SrAs4 (P41212) | DFT-r2SCAN | V/N: 30.1 Å^3/atom
CaAl₄ (I4/mmm, No. 139) | DFT-r2SCAN | V/N: 21.0 Å^3/atom
ordered Ga₁.₁₂₅Al₀.₈₇₅O₃ (Pm, No. 6) | DFT-r2SCAN | V/N: 9.9 Å^3/atom
LiMgBN2 (P4/nmm) | HSE06+D3 | V/N: 12.8 Å^3/atom
magnesium iodate (P2₁, No. 4) | r²SCAN+rVV10 | V/N: 14.3 Å^3/atom
ScBeAlC2 (P21/m) | DFT-r2SCAN | V/N: 10.4 Å^3/atom
NbSiSb (Pnma, No. 62) | DFT-r2SCAN | V/N: 18.4 Å^3/atom
Cs₂LiScBr₆ (P6₃mc, No. 186) | r²SCAN+rVV10 | V/N: 31.4 Å^3/atom
NaBa₂VO₅ (Cc, No. 9) | DFT-r2SCAN | V/N: 16.7 Å^3/atom
LaCoSi3 (I4mm) | DFT-r2SCAN | V/N: 16.7 Å^3/atom
ZnAl (P6₃/mmc, No. 194) | DFT-r2SCAN | V/N: 15.1 Å^3/atom
VCrB₄ (Immm, No. 71) | DFT-r2SCAN | V/N: 7.9 Å^3/atom